[r2SCAN+rVV10] Pd_6 supported on non-terminated Si(100) with a p(2×2) buckled-dimer structure, most stable horizontal arrangement (remark: an atom lies within the surface; the flat form isn't level): closest Pd···Pd contact within the cluster = 2.72 angstrom, d_min(Si_surf) = 2.34 angstrom, cluster charge by Bader (QTAIM) partitioning = -2.61 e, sum of the Hirshfeld spin moments of the cluster atoms = 0.0 Bohr magnetons, adhesion energy of the cluster to the support, without cluster relaxation energy (positive = attractive) = 18.13 eV